Simulation summary

[PBE] orthorhombic CoNi2Si6 (space group Immm, No. 71) (remark: doubtful: it includes the strain energy of another functional's geometry): energy of formation = -0.42 eV per atom
[PBE] trigonal Na2PdC2 (space group P-3m1, No. 164) (remark: doubtful: it includes the strain energy of another functional's geometry): energy of formation = -0.02 eV per atom
[MACE-MPA-0 (machine-learned potential)] Sn3STe2 (space group P-3m1): elastic constant C44 = 31.96 GPa, Poisson's ratio (Hill average) = 0.294, longitudinal speed of sound in a polycrystal = 3.419 km/s, transverse speed of sound in a polycrystal = 1.845 km/s, elastic Debye temperature = 197.3 K
[PBEsol] Sn2Si4C5Ge (space group Cm): density of states within about 0.4 eV of the Fermi level = 0.130 states/eV per atom
[PBEsol] hexagonal Li2Fe3VO8 (space group P63mc, No. 186), neutral vacancy on the iron sublattice, periodic cell with 28 atoms: mean outward shift of the defect site's first shell of neighbours = 0.144 Å, largest shift of a host atom = 0.301 Å
[PBEsol] (10-10) rhombohedral ordered Zr0.5Ti0.5N surface (space group R-3m, No. 166), 3.6 Å thick: mean distance to the nearest neighbour = 2.050 Å, distance between the film's outermost nuclei = 2.447 Å, shortest distance between two atoms = 1.975 Å
[PBEsol] trigonal YSc2N3 (space group P-3m1, No. 164), substitutional oxygen impurity at the nitrogen site (next to 3 Sc and 3 Y), on 1 of 12 sublattice sites: lattice constant a = 3.250 Å, lattice constant c = 7.960 Å, mean distance from the doped site to its 6 nearest neighbours = 2.345 Å, change in volume per atom = -0.545 %
[PET-OMAD-S (machine-learned potential)] tetragonal SnPbSe2 (space group P4/mmm, No. 123): volume = 27.4 Å³ per atom